Simulation summary

Within optB88-vdW//rev-vdW-DF2, CH3I/NiAl(110) with mixed Al/Ni termination (remark: the same calculation in rev-vdW-DF2 missed its lab check) is found to have an energy of adsorption (negative = exothermic) of -0.50 eV and a ΔE_f (vs. CH4(g), HI(g), H2(g)) of 0.13 eV.
O3 adsorbed on chlorinated m-HfO2(-111) (2.3 nm⁻² terminal Cl, 6.9 nm⁻² bridging Cl) (molecular adsorption, coverage 0.76 nm⁻²) was studied in RPBE-D3//r2SCAN+rVV10 (remark: not checked against measurements; at best metastable, as a reacted form is lower in r2SCAN+rVV10), where its adsorption energy, defined as E(adsorbate/surface) − E(surface) − E(free adsorbate) equals -0.14 eV.
Within RPBE//rev-vdW-DF2, the SiCl2–TiSi2(131) adsorption system (Strukturbericht C54 substrate, Si/Ti termination, Miller indices in the a < b < c setting) (remark: the same calculation in rev-vdW-DF2 missed its lab check; some starts fell apart, so it may be short-lived) is found to have an energy of adsorption (negative = exothermic) of -2.53 eV and a ΔE_f (vs. HCl(g), SiH4(g), H2(g)) of -2.61 eV.
NiCp2 adsorbed on amorphous SiO2 with 4.1 OH per nm² (coverage 0.69 per nm², intact) was studied in rev-vdW-DF2//r2SCAN+rVV10 (remark: the same calculation in r2SCAN+rVV10 missed its lab check; one small patch, and a learned potential made the glass; the surface is metastable, as it has a lower form), where its adsorption energy, defined as E(adsorbate/surface) − E(surface) − E(free adsorbate) equals -0.77 eV.
AlMe3 adsorbed on AlN(0001), with OH on three in four of the top Al atoms and H2O on the rest (coverage 1.00 per nm², intact) was studied in rev-vdW-DF2//r2SCAN+rVV10 (remark: not checked against measurements; the slab has an unscreened polarization field; counts from the monomer, though the vapour can be largely dimers; the surface is metastable, as it has a lower form), where its adsorption energy, defined as E(adsorbate/surface) − E(surface) − E(free adsorbate) equals -1.15 eV.
Within rev-vdW-DF2, C6H6(ads) on Si-terminated t-MoSi2(112) with preadsorbed Si (16.9 nm⁻²) (periodic surface cell of 1.24 square nanometres) (remark: this method missed its lab check on clean surfaces; the surface itself rearranges; the layer rearranges into a lower form than its reference; the layer has a lower arrangement that the search missed) is found to have an energy of adsorption (negative = exothermic) of -0.79 eV and an E_ads − E_ads(clean surface), positive if weaker of 0.08 eV.
Within rev-vdW-DF2//r2SCAN+rVV10, SiMe3(NHSiMe3) adsorbed on Si0.5Ge0.5(100)-(2×1), with one H on each dimer atom (coverage 0.82 per nm², intact) (remark: not checked against measurements; one random arrangement of the alloy) is found to have an adsorption energy, defined as E(adsorbate/surface) − E(surface) − E(free adsorbate) of -0.49 eV.
Within ωB97M-V//r2SCAN+rVV10, AlMe2Cl adsorbed on hydroxylated anatase TiO2(001), with 4.7 terminal OH per nm² (molecular adsorption, coverage 0.78 nm⁻²) (remark: not checked against measurements; the real surface's reconstruction is left out; counts from the monomer, though the vapour can be largely dimers; at best metastable, as a reacted form is lower in r2SCAN+rVV10) is found to have an adsorption energy, defined as E(adsorbate/surface) − E(surface) − E(free adsorbate) of -1.64 eV.
SiH4/(2×1)-O/Mo(110) with half a monolayer of threefold-site O (molecular adsorption, coverage 0.89 nm⁻²) was studied in rev-vdW-DF2 (remark: not checked against measurements; at best metastable, as a reacted form is lower in r2SCAN+rVV10), where its adsorption energy, defined as E(adsorbate/surface) − E(surface) − E(free adsorbate) equals -0.38 eV.
atomic O on the hydroxylated monoclinic ZrO2(001) surface carrying 7.5 bridging OH groups per nm² (0.93/nm² coverage) was studied in rev-vdW-DF2//r2SCAN+rVV10 (remark: not checked against measurements; a bond of the surface opens), where its adsorption energy, defined as E(adsorbate/surface) − E(surface) − E(free adsorbate) equals -2.63 eV and its adsorption energy E_ads, with ½ E(O2) as the adsorbate reference equals 0.45 eV.
Within r2SCAN+rVV10, Cl2 adsorbed on Si(111), with one H on each top Si atom (coverage 0.87 per nm², intact) (remark: not checked against measurements; at best metastable, as a reacted form is lower in r2SCAN+rVV10) is found to have an adsorption energy, defined as E(adsorbate/surface) − E(surface) − E(free adsorbate) of -0.23 eV.
Within r2SCAN+rVV10, ReF6 on an otherwise clean Cu(111) surface (molecular adsorption, coverage 1.14 nm⁻²) (remark: this method missed its lab check) is found to have an adsorption energy, defined as E(adsorbate/surface) − E(surface) − E(free adsorbate) of -1.78 eV.
Within HSE06-D3//r2SCAN+rVV10, NiCp2 adsorbed on a free monolayer of MoS2 (coverage 0.72 per nm², intact) (remark: not checked against measurements) is found to have an adsorption energy, defined as E(adsorbate/surface) − E(surface) − E(free adsorbate) of -0.67 eV.
BF3 adsorbed on the hydroxylated α-Al2O3 (0001) surface (15.3 bridging OH nm⁻²) (molecular adsorption, coverage 0.73 nm⁻²) was studied in RPBE-D3//r2SCAN+rVV10 (remark: not checked against measurements), where its adsorption energy, defined as E(adsorbate/surface) − E(surface) − E(free adsorbate) equals -1.27 eV.
Within r2SCAN+rVV10, ZnMe2 adsorbed on bare Ge(100), with buckled dimers (p(2×2)) (molecular adsorption, coverage 0.78 nm⁻²) (remark: this method missed its lab check; at best metastable, as a reacted form is lower in r2SCAN+rVV10) is found to have an adsorption energy, defined as E(adsorbate/surface) − E(surface) − E(free adsorbate) of -0.68 eV.
Within r2SCAN+rVV10//rev-vdW-DF2, atomic I adsorbed on N-terminated ε-TaN(10-11) (remark: the same calculation in rev-vdW-DF2 missed its lab check) is found to have an energy of adsorption (negative = exothermic) of -3.98 eV and a formation energy with HI(g) and H2(g) as reference states of -2.89 eV.
Within optB88-vdW//rev-vdW-DF2, AlH(N(CH3)2)2 adsorbed on Al-terminated RuAl(100) (remark: the same calculation in rev-vdW-DF2 missed its lab check) is found to have an energy of adsorption (negative = exothermic) of -3.35 eV and a ΔE_f [Al(s), CH4(g), NH3(g), H2(g) reference] of 0.03 eV.
Rh(111) with adsorbed CH3CH(CH3)OH was studied in r2SCAN+rVV10//rev-vdW-DF2 (remark: the same calculation in rev-vdW-DF2 missed its lab check; the slab's lower magnetic state isn't used), where its energy of adsorption (negative = exothermic) equals -1.03 eV and its ΔE_f (vs. CH4(g), H2O(g), H2(g)) equals 1.35 eV.
Within rev-vdW-DF2//r2SCAN+rVV10, AlCl3 adsorbed on zinc-blende ZnS(110), with one H2S for each top Zn, a third of them split into SH and H (coverage 0.82 per nm², intact) (remark: not checked against measurements; counts from the monomer, though the vapour can be largely dimers) is found to have an adsorption energy, defined as E(adsorbate/surface) − E(surface) − E(free adsorbate) of -1.47 eV.
Within rev-vdW-DF2//r2SCAN+rVV10, atomic N adsorbed on amorphous Si3N4 with 4.3 NH2 and 4.3 NH per nm² (coverage 0.86 per nm²) (remark: not checked against measurements; one small patch, and a learned potential made the glass; the surface is metastable, as it has a lower form; a bond of the surface opens) is found to have an adsorption energy, defined as E(adsorbate/surface) − E(surface) − E(free adsorbate) of -3.36 eV and an adsorption energy E_ads, with ½ E(N2) as the adsorbate reference of 1.79 eV.
Within r2SCAN+rVV10, CH3 on an otherwise clean Ir(111) surface (molecular adsorption, coverage 0.98 nm⁻²) (remark: this method missed its lab check) is found to have an adsorption energy, defined as E(adsorbate/surface) − E(surface) − E(free adsorbate) of -2.07 eV.
H2O on Ru(0001) in the presence of preadsorbed EtCp (1.9 ligands/nm²) (periodic surface cell of 1.59 square nanometres) was studied in r2SCAN+rVV10//rev-vdW-DF2 (remark: the same calculation in rev-vdW-DF2 missed its lab check on clean surfaces), where its energy of adsorption (negative = exothermic) equals -0.60 eV.
Within HSE06-D3//r2SCAN+rVV10, EtOH adsorbed on bare bixbyite Y2O3(111) (coverage 0.52 per nm², intact) (remark: at best metastable, as a reacted form is lower in r2SCAN+rVV10) is found to have an adsorption energy, defined as E(adsorbate/surface) − E(surface) − E(free adsorbate) of -1.34 eV.
Within RPBE-D3//r2SCAN+rVV10, Hf(NEtMe)4 adsorbed on amorphous InGaZnO4 with 6.9 OH per nm² (molecular adsorption, coverage 0.43 nm⁻²) (remark: not checked against measurements; one small patch, and a learned potential made the glass; the surface is metastable, as it has a lower form; at best metastable, as a reacted form is lower in r2SCAN+rVV10) is found to have an adsorption energy, defined as E(adsorbate/surface) − E(surface) − E(free adsorbate) of -2.24 eV.